{"formula": "Ba-Ag-Bi compound BaAg2Bi2", "sg": "P21/m, No. 11", "xc": "r2SCAN+rVV10", "density [g/cc]": 8.91}
{"formula": "CuNiSe3 (copper nickel selenide)", "sg": "C2/m, No. 12", "xc": "r2SCAN", "ΔEf [eV/atom]": -0.22}